{"formula": "trigonal Mo₂GaInO₈", "sg": "P3̄m1", "xc": "r2SCAN+U shifted to the HSE06 gap", "refractive index at 589 nm (across c)": 2.08, "refractive index at 589 nm (along c)": 2.09}
{"formula": "monoclinic NH₁₀Fe₃S₂O₁₄", "sg": "C2", "lab value": "NH10Fe3S2O14 (ammoniojarosite, R-3m): refractive index = 1.8 (at 589 nm, in the basal plane)", "xc": "r2SCAN+U+rVV10 shifted to the HSE06 gap", "refractive index at 589 nm (at 17° from a)": 1.77, "refractive index at 589 nm (at 50° from c)": 1.82, "refractive index at 589 nm (along b)": 1.84}
{"formula": "rhombohedral Sm₃NdNa₄Se₈", "sg": "R3̄m", "xc": "r2SCAN+rVV10 shifted to the HSE06 gap", "refractive index at 589 nm (across c)": 2.64, "refractive index at 589 nm (along c)": 2.45}
{"formula": "monoclinic ZrNa₂GeSe₄", "sg": "P2/m", "xc": "r2SCAN shifted to the HSE06 gap", "refractive index at 589 nm (perpendicular to the ab plane)": 2.87, "refractive index at 589 nm (along b)": 4.02, "refractive index at 589 nm (along a)": 5.81}
{"formula": "BiRhBr6", "sg": "C2", "xc": "r2SCAN+rVV10 shifted to the HSE06 gap", "refractive index at 589 nm (at 32° from c)": 2.41, "refractive index at 589 nm (along b)": 2.50, "refractive index at 589 nm (at 12° from a)": 2.50}
{"formula": "ZnSnAsP", "sg": "R3m", "xc": "r2SCAN shifted to the HSE06 gap", "refractive index at 589 nm (across c)": 3.71, "refractive index at 589 nm (along c)": 4.63}
{"formula": "CaSeO4", "sg": "P6422", "xc": "r2SCAN shifted to the HSE06 gap", "refractive index at 589 nm (across c)": 1.61, "refractive index at 589 nm (along c)": 1.68}
{"formula": "tetragonal Mn₂RaAs₂", "sg": "I4/mmm", "xc": "r2SCAN+rVV10 shifted to the HSE06 gap", "refractive index at 589 nm (across c)": 3.72, "refractive index at 589 nm (along c)": 4.00}
{"formula": "tetragonal VRaSi₂O₇", "sg": "I4/mmm", "xc": "r2SCAN+U shifted to the HSE06 gap", "refractive index at 589 nm (across c)": 1.73, "refractive index at 589 nm (along c)": 1.86}
{"formula": "TlBH4", "sg": "Imm2", "xc": "r2SCAN shifted to the HSE06 gap + spin-orbit coupling", "refractive index at 589 nm (along a)": 2.04, "refractive index at 589 nm (along b)": 2.00, "refractive index at 589 nm (along c)": 1.99}
{"formula": "rhombohedral RbRuN₆H₁₈Cl₄O₈", "sg": "R3̄", "xc": "r2SCAN+rVV10 shifted to the HSE06 gap", "refractive index at 589 nm (across c)": 1.63, "refractive index at 589 nm (along c)": 1.62}
{"formula": "triclinic C₉H₁₆N₂O₃", "sg": "P1̄", "xc": "r2SCAN+rVV10 shifted to the HSE06 gap", "refractive index at 589 nm (at 31° from a)": 1.53, "refractive index at 589 nm (at 52° from b)": 1.64, "refractive index at 589 nm (at 22° from c)": 1.70}
{"formula": "monoclinic NpLiClF₄", "sg": "C2/m", "xc": "r2SCAN shifted to the HSE06 gap", "refractive index at 589 nm (along b)": 1.56, "refractive index at 589 nm (nearly perpendicular to the ab plane)": 1.61, "refractive index at 589 nm (at 6° from a)": 1.69}
{"formula": "rhombohedral IrAlF₆", "sg": "R3̄", "xc": "r2SCAN shifted to the HSE06 gap + spin-orbit coupling", "refractive index at 589 nm (across c)": 1.60, "refractive index at 589 nm (along c)": 1.61}
{"formula": "orthorhombic NH₄Be(NH₃)F₃·NH₃", "sg": "P2₁2₁2₁", "xc": "r2SCAN+rVV10 shifted to the HSE06 gap", "refractive index at 589 nm (along a)": 1.43, "refractive index at 589 nm (along b)": 1.41, "refractive index at 589 nm (along c)": 1.42}
{"formula": "trigonal Na₂SeF₆", "sg": "P3̄1m", "xc": "r2SCAN shifted to the HSE06 gap", "refractive index at 589 nm (across c)": 1.64, "refractive index at 589 nm (along c)": 1.63}
{"formula": "trigonal Tl₄Cs₂O₇", "sg": "P3̄1m", "xc": "r2SCAN shifted to the HSE06 gap", "refractive index at 589 nm (across c)": 2.53, "refractive index at 589 nm (along c)": 2.39}
{"formula": "RbTlZnBr4", "sg": "P21/m", "xc": "r2SCAN shifted to the HSE06 gap + spin-orbit coupling", "refractive index at 589 nm (along b)": 1.93, "refractive index at 589 nm (nearly perpendicular to the bc plane)": 1.94, "refractive index at 589 nm (at 8° from c)": 1.99}
{"formula": "triclinic C₃₂H₂₂Cl₂N₂O₄Pd", "sg": "P1̄", "xc": "r2SCAN+rVV10 shifted to the HSE06 gap", "refractive index at 589 nm (at 52° from a)": 1.71, "refractive index at 589 nm (at 9° from c)": 1.99, "refractive index at 589 nm (at 41° from a)": 2.18}
{"formula": "tetragonal Ni₂KRb₂F₇", "sg": "I4/mmm", "xc": "r2SCAN+U shifted to the HSE06 gap", "refractive index at 589 nm (across c)": 1.52, "refractive index at 589 nm (along c)": 1.51}
{"formula": "monoclinic Mn₃Tl₂F₈", "sg": "C2/m", "xc": "r2SCAN+U shifted to the HSE06 gap", "refractive index at 589 nm (nearly perpendicular to the bc plane)": 1.64, "refractive index at 589 nm (at 6° from c)": 1.64, "refractive index at 589 nm (along b)": 1.65}
{"formula": "triclinic calcium orthoborate", "sg": "P1̄", "xc": "r2SCAN shifted to the HSE06 gap", "refractive index at 589 nm (at 51° from c)": 1.69, "refractive index at 589 nm (at 14° from b)": 1.74, "refractive index at 589 nm (at 39° from a)": 1.76}
{"formula": "FrGeAt3", "sg": "R3m", "xc": "r2SCAN+rVV10 shifted to the HSE06 gap", "refractive index at 589 nm (across c)": 3.56, "refractive index at 589 nm (along c)": 2.93}
{"formula": "Mg2(SO3)(SO4)", "sg": "P-1", "xc": "r2SCAN shifted to the HSE06 gap", "refractive index at 589 nm (at 26° from b)": 1.56, "refractive index at 589 nm (at 23° from c)": 1.63, "refractive index at 589 nm (at 28° from a)": 1.65}